Calculated properties

compound & space group & functional & remark & energy of mixing from CdO and ZnO in the P63/mmc structure [meV/atom] \\
\hline
ZnCdO2 & P-6m2 & RPA@r2SCAN & doubtful: the cell and its end members may not have kept one structure & 124.8 \\
rhombohedral zinc cadmium oxide (Zn$_{5}$CdO$_{6}$) & R32, rhombohedral & PBEsol & doubtful: the cell and its end members may not have kept one structure & 23.64 \\